Computed values

- Ag3GaAl3 [P63/m]: r2SCAN electric field gradient V<sub>zz</sub> at Ag 1.67 ×10²¹ V/m², η of the EFG at Ag 0.34, electric field gradient V<sub>zz</sub> at Ga 3.23 ×10²¹ V/m², η of the EFG at Ga 0.00, absolute value of eQV_zz/h at the gallium nucleus 13.4 MHz, highest zero-field quadrupole resonance frequency of the Ga nuclei 6.68 MHz